Computed values

Compound	Symmetry	Functional	Result
Ag1 Cs2 I3	Pnma	r2SCAN+rVV10	root-mean-square displacement of Cs along one axis at 0 K 0.053 angstrom; root-mean-square displacement of Ag along one axis at 0 K 0.057 angstrom; root-mean-square displacement of I along one axis at 0 K 0.052 angstrom
ordered In0.75Ga0.25Sb	P-43m	r2SCAN+rVV10	root-mean-square displacement of In along one axis at 0 K 0.043 angstrom; root-mean-square displacement of Ga along one axis at 0 K 0.047 angstrom; root-mean-square displacement of Sb along one axis at 0 K 0.040 angstrom
Ag1 Cu1 In2 S4	I-4	r²SCAN	root-mean-square displacement of Ag along one axis at 0 K 0.054 angstrom; root-mean-square displacement of Cu along one axis at 0 K 0.056 angstrom; root-mean-square displacement of In along one axis at 0 K 0.042 angstrom; root-mean-square displacement of S along one axis at 0 K 0.053 angstrom
Ge1 Pd1 S3	C2/m	r2SCAN+rVV10	root-mean-square displacement of Pd along one axis at 0 K 0.040 angstrom; root-mean-square displacement of Ge along one axis at 0 K 0.043 angstrom; root-mean-square displacement of S along one axis at 0 K 0.053 angstrom
Ca2 O3 V1	Immm	r2SCAN+U	root-mean-square displacement of Ca along one axis at 0 K 0.043 angstrom; root-mean-square displacement of V along one axis at 0 K 0.041 angstrom; root-mean-square displacement of O along one axis at 0 K 0.055 angstrom
C2 Cu1 Na1	P4/mmm	r²SCAN	root-mean-square displacement of Na along one axis at 0 K 0.078 angstrom; root-mean-square displacement of Cu along one axis at 0 K 0.056 angstrom; root-mean-square displacement of C along one axis at 0 K 0.067 angstrom
Co3In2S2	R-3m	r²SCAN	root-mean-square displacement of Co along one axis at 0 K 0.041 angstrom; root-mean-square displacement of In along one axis at 0 K 0.042 angstrom; root-mean-square displacement of S along one axis at 0 K 0.046 angstrom
tetragonal V5Si3	-	r²SCAN	root-mean-square displacement of V along one axis at 0 K 0.039 angstrom; root-mean-square displacement of Si along one axis at 0 K 0.045 angstrom
K2Cu3P4O12F4	P21/c	r²SCAN	root-mean-square displacement of K along one axis at 0 K 0.064 angstrom; root-mean-square displacement of Cu along one axis at 0 K 0.048 angstrom; root-mean-square displacement of P along one axis at 0 K 0.044 angstrom; root-mean-square displacement of O along one axis at 0 K 0.063 angstrom; root-mean-square displacement of F along one axis at 0 K 0.067 angstrom
In2GaVO6	R3	r2SCAN+U	root-mean-square displacement of In along one axis at 0 K 0.033 angstrom; root-mean-square displacement of Ga along one axis at 0 K 0.036 angstrom; root-mean-square displacement of V along one axis at 0 K 0.037 angstrom; root-mean-square displacement of O along one axis at 0 K 0.053 angstrom
Pd2 Si2 Tm1	I4/mmm	r²SCAN	root-mean-square displacement of Tm along one axis at 0 K 0.034 angstrom; root-mean-square displacement of Pd along one axis at 0 K 0.037 angstrom; root-mean-square displacement of Si along one axis at 0 K 0.048 angstrom
urusovite CuAlO(AsO4)	-	r²SCAN	root-mean-square displacement of Cu along one axis at 0 K 0.042 angstrom; root-mean-square displacement of Al along one axis at 0 K 0.044 angstrom; root-mean-square displacement of As along one axis at 0 K 0.036 angstrom; root-mean-square displacement of O along one axis at 0 K 0.058 angstrom
O3 Pb1 Rb2	Cmc21	r²SCAN	root-mean-square displacement of Rb along one axis at 0 K 0.052 angstrom; root-mean-square displacement of Pb along one axis at 0 K 0.033 angstrom; root-mean-square displacement of O along one axis at 0 K 0.070 angstrom
rocksalt CsF	-	r²SCAN	root-mean-square displacement of Cs along one axis at 0 K 0.049 angstrom; root-mean-square displacement of F along one axis at 0 K 0.081 angstrom
Cr1 Cu4 Se4	I-42m	r²SCAN	root-mean-square displacement of Cu along one axis at 0 K 0.052 angstrom; root-mean-square displacement of Cr along one axis at 0 K 0.044 angstrom; root-mean-square displacement of Se along one axis at 0 K 0.044 angstrom
Ca1 Ge1 O6 W1	P-31c	r²SCAN	root-mean-square displacement of Ca along one axis at 0 K 0.050 angstrom; root-mean-square displacement of Ge along one axis at 0 K 0.037 angstrom; root-mean-square displacement of W along one axis at 0 K 0.031 angstrom; root-mean-square displacement of O along one axis at 0 K 0.055 angstrom
Cs2 S3 Sn1	C2/m	r2SCAN+rVV10	root-mean-square displacement of Cs along one axis at 0 K 0.053 angstrom; root-mean-square displacement of Sn along one axis at 0 K 0.043 angstrom; root-mean-square displacement of S along one axis at 0 K 0.066 angstrom
Ca1 Ga1 Mn1 O5 Sr1	C2	r2SCAN+U	root-mean-square displacement of Sr along one axis at 0 K 0.039 angstrom; root-mean-square displacement of Ca along one axis at 0 K 0.048 angstrom; root-mean-square displacement of Mn along one axis at 0 K 0.038 angstrom; root-mean-square displacement of Ga along one axis at 0 K 0.037 angstrom; root-mean-square displacement of O along one axis at 0 K 0.058 angstrom
Ba12Cl5F19	P-62m	r²SCAN	root-mean-square displacement of Ba along one axis at 0 K 0.038 angstrom; root-mean-square displacement of Cl along one axis at 0 K 0.062 angstrom; root-mean-square displacement of F along one axis at 0 K 0.070 angstrom
Na4TiO4	P-1	r²SCAN	root-mean-square displacement of Na along one axis at 0 K 0.064 angstrom; root-mean-square displacement of Ti along one axis at 0 K 0.040 angstrom; root-mean-square displacement of O along one axis at 0 K 0.063 angstrom
Au2 Ba1 F8	I422	r²SCAN	root-mean-square displacement of Ba along one axis at 0 K 0.042 angstrom; root-mean-square displacement of Au along one axis at 0 K 0.039 angstrom; root-mean-square displacement of F along one axis at 0 K 0.075 angstrom
Al1 Cd1 S1 Sb1	R3m	r2SCAN+rVV10	root-mean-square displacement of Cd along one axis at 0 K 0.047 angstrom; root-mean-square displacement of Al along one axis at 0 K 0.053 angstrom; root-mean-square displacement of Sb along one axis at 0 K 0.040 angstrom; root-mean-square displacement of S along one axis at 0 K 0.053 angstrom
As4 Ca3 Cu2 Zn2	P-3m1	r²SCAN	root-mean-square displacement of Ca along one axis at 0 K 0.052 angstrom; root-mean-square displacement of Cu along one axis at 0 K 0.047 angstrom; root-mean-square displacement of Zn along one axis at 0 K 0.048 angstrom; root-mean-square displacement of As along one axis at 0 K 0.042 angstrom
BiS2	C2/m	r2SCAN+rVV10	root-mean-square displacement of Bi along one axis at 0 K 0.038 angstrom; root-mean-square displacement of S along one axis at 0 K 0.054 angstrom